DFT results

| Compound | Symmetry | Case | Theory | Remark | Result |
|---|---|---|---|---|---|
| Zr6MoAg | C2/m, no. 12 | - | r2SCAN | - | cell volume per atom 21.2 A^3/atom |
| Ga5P2As2Sb(100) | C2, no. 5 | 13.4 Å slab | HSE06 | - | calculated Eg^dir 1.515 eV |
| Zr3In2Al | P4/mmm, no. 123 | Zn_Al defect, on 1 of 4 sublattice sites | r2SCAN+SOC | doubtful: it includes the strain energy of another functional's geometry | substitutional energy 0.48 eV |
| HfSn2S6 | P-31m | sheet, 1 layer | HSE06+D3 | - | conduction band minimum below the vacuum level 5.53 eV |
| ZrTi3Pd12 | P4/mmm, no. 123 | - | v2-sregTM | - | DOS near EF (about ±0.4 eV) 0.818 states/eV per atom |
| SrZn2InGa | I4mm, no. 107 | - | r2SCAN | - | cell volume per atom 22.1 A^3/atom |
| SrMg2Ag4(100) | I4/mmm, no. 139 | 3.6 Å slab | r2SCAN+SOC | - | work function Φ 4.23 eV |
| HfNi2Cu | I4/mmm, no. 139 | Sc_Hf defect, on 1 of 8 sublattice sites | PET-MAD-S 1.6 (machine-learned potential) | - | substitutional energy 0.19 eV |
| HfTiSe4 | Imma, no. 74 | Se_i^× defect, 24-site supercell | r2SCAN | doubtful: the moment doesn't fit the electron count, so bands are partly filled on this k-mesh | net magnetic moment of the simulation cell (spin only) 1.889 μB; largest local magnetic moment (spin contribution) 0.514 μB |
| Mg2CdZn2Se5 | I-4m2, no. 119 | - | HSE06 | - | calculated max. energy gap near EF 2.447 eV; calculated energy gap between occupied and unoccupied states 2.447 eV |
| ZrS3 | - | ultrathin sheet | HSEsol | - | conduction band minimum below the vacuum level 4.67 eV |
| Sc3NiZn2(010) | Cmmm, no. 65 | 6.9 Å slab | rVV10 | - | DOS near EF (about ±0.2 eV) 1.274 states/eV per atom |
| SrMgZn2Ge2(11-20) | P-3m1, no. 164 | 8.6 Å slab | r2SCAN | - | conduction band minimum below the vacuum level 3.23 eV |
| Sr2Ni4GeSi | P-3m1 | - | PBEsol | - | lowest zone-center optical phonon frequency (negative if imaginary) 45.33 cm-1 |
| Hf2Ge | I4/mcm | K substituting for Hf, 1 in 16 | r2SCAN | - | DOS near EF (about ±0.4 eV) 0.595 states/eV per atom |
| Sc2S3 | - | Se_S defect (3-fold site) in a sheet, on 1 of 21 sublattice sites | LDA | - | ionisation energy 7.06 eV |